Simulation summary

The etch step SF6(g) → 2 F (each on 2 Hf) + SF4 (on 1 O), with the surface's O-Hf formed, and Hf-O parted (SF6 breaking its S-F bond) on bare (001) surface of monoclinic HfO2 (1.06 nm² cell) was studied in RPBE//r2SCAN+rVV10 (remark: not checked against measurements; the surface is metastable, as it has a lower form), where its activation barrier relative to the adsorbed state equals 0.87 eV, its transition-state energy vs. reactants at infinite separation equals 1.27 eV, its activation energy of the reverse reaction equals 3.48 eV and its E_a,overall (largest rise from any state to a later one) equals 1.27 eV. plasma-free ALD of TiSi2 on Si/Ti-terminated C54-phase TiSi2(131), with axes a < b < c, using Ti(CH3CH(CH3)O)4 followed by SiH3Cl (doses: 10 Pa for 2 s then 100 Pa for 10 s, with 5 s purges) was studied in a mean-field microkinetic model on optB88-vdW//rev-vdW-DF2 (worse than guessing on published processes) (remark: this model missed its lab check; growth from the precursor alone may be false; the model has no sink for the precursor's carbon, so any that stays limits growth; saturation is unsure, as dense layers rebuild the surface; no growth of TiSi2, with solid SiC favoured; that may be false, as this functional puts deposition too far uphill), where its net Si GPC at 100 °C equals 0.00 atoms/nm², its net Ti GPC at 100 °C equals 0.00 atoms/nm², its net Si GPC at 200 °C equals 0.00 atoms/nm², its net Ti GPC at 200 °C equals 0.00 atoms/nm², its net Si GPC at 300 °C equals 0.00 atoms/nm² and its net Ti GPC at 300 °C equals 0.00 atoms/nm². Within ωB97M-V/SMD//B3LYP-D4, the second intermediate in the aqueous cleavage of the Sn-O bond of SnF3-OSi(OH)3 (a cluster model of a silicate of Sn) by HF2⁻ (3 further explicit waters, etchant at 1 mol/L, a path on which the metal first binds the new group; at this point: with the bond whole and a new group other than water on the metal) is found to have a Wiberg bond order (WBO) of the tin–oxygen bond to the leaving group of 0.51, a partial charge on the central Sn from IAO population analysis of 2.12 e and an IAO partial charge of the leaving oxygen atom of -1.03 e. the gas-phase dissociative ionization e⁻ + ScH(NEtMe)2 → ScH(NEtMe)⁺ + NEtMe + 2 e⁻ was studied in ωB97M-V//ωB97X-D3(BJ) (remark: not checked against measurements), where its reaction threshold energy from thermochemistry at 0 K equals 9.32 eV. Within rev-vdW-DF2, Co(CH3C(O)CC(CH3)O) adspecies on the (110) surface of Co/Si-terminated CoSi2 (remark: this method missed its lab check) is found to have a formation energy referenced to solid Co and gas-phase CH4, H2O and H2 of 3.33 eV. A surface Co atom (bonded to 9 Co, and to W of the adsorbate; 0.2 Å below the adsorbate-free surface's top heavy atom) beside reacted WCl6 (split into Cl4W (on Co) and 2 × Cl (on Co)) on adsorbate-free Co (0001) facet (coverage 1.19 per nm²) was studied in r2SCAN+rVV10 (remark: other products may be lower), where its smallest bonded Co–Co distance equals 2.27 angstrom, its d_max(Co–Co) equals 2.52 angstrom and its substrate–adsorbate bond distance d(Co–W) equals 2.19 angstrom. Within PBEsol, the band of the bend of OH bonded to Si (mixed with the Si-O stretch of OH bonded to Si; one mode per cell) at the reacting site before the step O-Hf(OMe)3* + H2S → O-Hf(OMe)2(SH)* + MeOH (earlier: Hf(OMe)4 monomer binds at O-H and loses OMe as MeOH) on hydroxylated (101) face of α-cristobalite SiO2 with 4.9 OH nm⁻² present as single silanols (1.6 nm² cell) (remark: not checked against measurements; rough, from few k-points) is found to have an in-plane IR intensity per cell (x + y) of 170 km/mol. Within RPBE//r2SCAN+rVV10, the ligand transfer O* + PCl3 → O-PCl2* + Cl*, which hands Cl to a top Ti atom (originally bonded to 5 O) on TiO2 (rutile, P4₂/mnm, clean (110) surface) (1.15 nm² cell) (remark: not checked against measurements; sensitive to the slab's thickness) is found to have a reaction energy relative to the separated reactants, at the most favorable site found of -0.54 eV. Within LAK on r2SCAN geometries, an In atom (neighbours O at 2.05, 2.09 and 2.14 Å; nearest metal Zn at 3.03 Å; 3.3 Å from the defect) with the most spin in its sphere at an O vacancy holding one H (charge 0; as H on metal; the missing O was bonded to 2 In and 2 Zn; nearest metals Zn at 1.8 Å, Zn at 2.0 Å, Ga at 3.3 Å, In at 3.3 Å and In at 3.4 Å) in amorphous InGaZnO4 of low density (5.24 g/cm³) (remark: not checked against measurements; a learned potential made the glass; it may ionize in a larger cell; the isotropic part lacks core polarization; this form is never the stable one in HSE06) is found to have a ¹¹⁵In isotropic hyperfine coupling constant of 5440 MHz, a ¹¹⁵In hyperfine coupling tensor principal component (smallest in magnitude) of 5359 MHz, a ¹¹⁵In A-tensor principal value (middle by absolute value) of 5366 MHz and a principal ¹¹⁵In hyperfine coupling constant of greatest magnitude of 5594 MHz. Within PBEsol, polar orthorhombic ZrO2 (space group Pca2₁) ((011) film at +3% biaxial strain, uniform polarization reversal with oxygen crossing the cation planes, through Pbcm) (remark: not checked against measurements) is found to have a ferroelectric switching barrier of 132.9 meV per formula unit and a P_s along c (ΔP/2) of 72.3 μC/cm². Within HSE06, Re at the Al position (Re_Al) in monoclinic ScAl7N8 (scandium aluminum nitride) (No. 8) (an ordered alloy, on the 2a site with 4 N neighbours at a mean 1.91 Å) is found to have a nearest-neighbor Re-N distance (charge state -2) of 2.10 angstrom, a Re off-site displacement, q = -2 of 0.36 angstrom, a nearest-neighbor Re-N distance (charge state -3) of 2.09 angstrom and a Re off-site displacement, q = -3 of 0.44 angstrom. an interstitial Rh atom in Si-rich hydrogenated amorphous silicon nitride (a-SiN:H) containing 13 at.% H (mean over cells' lowest sites) was studied in HSE06 on r2SCAN geometries (remark: not checked against measurements; the glass is a bond-switching model), where its (+/0) thermodynamic transition level above the valence band edge equals 1.29 eV and its (0/-) thermodynamic transition level above the valence band edge equals 1.43 eV. Within r2SCAN on HSE06 geometries, K on Ga's site in wurtzite GaN (P63mc) (charge 0, spin 1, about Cs symmetry, nucleus: Ga with 4 N at 1.93 to 1.94 Å, 1.94 Å from the atom with the most spin, mean of 2 alike) is found to have a ⁶⁹Ga quadrupolar coupling constant C_Q of 16.2 MHz and an integrated spin magnetization in the atom's Voronoi volume of -0.008 electrons. gaseous YCl3(NHMe2) (name: trichloro(dimethylamine)yttrium) was studied in G0W0@ωB97X-D3(BJ)//ωB97X-D3(BJ) (remark: not checked against measurements), where its binding energy of the occupied level numbered 13 from the HOMO, degenerate sets counted once equals 23.7 eV, its binding energy of the occupied level numbered 14 from the HOMO, degenerate sets counted once equals 24.4 eV, its binding energy of the occupied level numbered 15 from the HOMO, degenerate sets counted once equals 30.1 eV and its binding energy of the occupied level numbered 16 from the HOMO, degenerate sets counted once equals 33.0 eV. Within HSE06, a near-interface O vacancy in the nitrided SiO2/4H-SiC system on the polar (0001) and (000-1) faces (5.6 Å into the amorphous SiO2 from interface 1, the Si face, (0001), of 4H-SiC against nitrided SiO2, total charge 0, reaction: Si-Si + HF → Si-F + H-Si) (remark: one path at one site in one model; an end point may not be fully relaxed; may include a change elsewhere in the stack; not checked against measurements) is found to have an energy of the initial state with respect to the neutral site plus free HF of -0.17 eV and a formation energy of the final state from the neutral site and gas-phase HF of -2.73 eV. Within HSE06 (relaxed in HSE06), a single H substituting for one O in amorphous In–Hf oxide of composition In:Hf = 5:1 (mean over sites, Fermi level at the conduction band minimum, against ½O2 and ½H2) (remark: a learned potential made the glass; not checked against measurements) is found to have an E_f (q = +1) of 3.03 eV. In2O3:Cl (Ia-3, [Cl] = 4.8×10²⁰ cm⁻³, 1.04% of O sites) (periodic array of neutral dopants, at the undoped r2SCAN lattice, no spin-orbit coupling) was studied in LAK on r2SCAN geometries (remark: not checked against measurements), where its Fermi level position with respect to the conduction band edge (E_F − E_c) equals 0.810 eV. The N-vacancy pair (N_O–V_Mg) in MgO (magnesium oxide) (charge +1, spin 1, about Cs symmetry, nucleus: Mg with 5 O at 1.94 to 2.16 Å and 1 N at 2.17 Å, 2.17 Å from the atom with the most spin) was studied in PBEsol on HSE06 geometries (remark: the isotropic part lacks core polarization), where its A_iso(²⁵Mg) equals 0.20 MHz and its ²⁵Mg axial hyperfine parameter b (A∥ = a + 2b) equals -0.48 MHz. cyclo[CH(SiH2)CHCHCHCH]* → cyclo[CH(SiH)CHCHCHCH]* + H* on Si/Ti-terminated Ti5Si3(0001) was studied in harmonic transition-state theory on rev-vdW-DF2 (remark: this method missed its lab check on barriers; the program warned about an electronic state; the barrier may be too low, as DFT didn't follow the whole path), where its log10 of the forward rate coefficient in s⁻¹ at 200 °C equals 6.8, its log10 of the forward rate coefficient in s⁻¹ at 300 °C equals 8.0, its log10 of the forward rate coefficient in s⁻¹ at 400 °C equals 8.9 and its log10 k_b (s⁻¹ per site, unit coverages) at 300 °C equals 1.5. the elementary step MoOI4* + * → MoOI3* + I* on Mo5Si3(110) with Si termination was studied in optB88-vdW//rev-vdW-DF2 (remark: this method puts whole depositions too far uphill), where its energy of reaction with all species adsorbed separately equals -1.29 eV. Within r2SCAN+rVV10, tetragonal (P42/nmc) ZrO2 with Y on 12.5% of the cation sites and compensating vacancies on 3.12% of the O sites (clamped to the polar phase's (001) plane at -2% biaxial strain, in its own lowest orientation, one quasi-random Zr28Y4O62 cell) (remark: this method missed its lab check) is found to have an average low-frequency dielectric constant at constant strain of 32.2, an out-of-plane static dielectric constant at fixed strain, with the fourfold axis along the film normal of 24.2, a lowest principal low-frequency permittivity at constant strain, electronic plus ionic of 24.2, an intermediate principal static dielectric constant at constant strain of 33.9 and a maximum principal value of the clamped static dielectric tensor (constant strain) of 38.4. Within LC-ωPBE-D3(BJ)/SMD//B3LYP-D4, OH⁻-mediated Mo–O bond scission in the MoO3 model cluster MoO2(OH)-OMoO2OH in water (no further explicit waters, etchant at 1 mol/L, hydrolysis) (remark: this method missed its lab check; includes the metal's uptake of water; the metal may hold too few waters; with so few waters the separated reactants lie too high, so the etchant seems too reactive; forms with a further bridge, which can be much lower, were left out) is found to have a Gibbs energy change ΔG for forming the prereaction complex from the separated reactants at 25 °C of -137.1 kJ mol⁻¹, a Gibbs free energy of activation for Mo–O bond cleavage at 25 °C relative to the separated reactants of -115.0 kJ mol⁻¹ and a ΔG_PC relative to isolated reactants (T = 25 °C) of -116.5 kJ mol⁻¹. Within LAK on r2SCAN geometries, an O atom (of a hydroxyl; neighbours In at 2.16 Å (which has 6 O), In at 2.23 Å (5 O), In at 2.51 Å (6 O); H at 0.988 Å; 0.99 Å from the defect) at interstitial H (charge +1; as a hydroxyl; nearest metals Ga at 2.6 Å, In at 2.6 Å, In at 2.8 Å, In at 3.0 Å and In at 3.3 Å) in non-crystalline In–Ga–Zn oxide with [In]:[Ga]:[Zn] = 4:1:1 (remark: such values missed their lab check; a learned potential made the glass; the structure isn't a minimum in HSE06; includes a lasting rearrangement of the glass; the sign means little, as η is near 1) is found to have a NQCC C_Q for ¹⁷O of -5.11 MHz and a η_Q of 0.76. Within HISS, V_O–N complex near the a-HfO2/a-InGaZn4O7 interface (1.0 Å into the amorphous HfO2 from interface 1) (remark: one site in one model; the defect moves or rebonds away from this site; a lower structure may be missing; includes a wider rearrangement of the stack; not checked against measurements) is found to have an E_reaction (passivation, N2 reservoir) at E_F = E_midgap of amorphous InGaZn4O7, negative for exothermic of 1.89 eV and a DFT reaction energy of NH3 passivation with 3/2 H2 by-product, E_F at mid-gap in amorphous InGaZn4O7 (negative values exothermic) of 3.12 eV.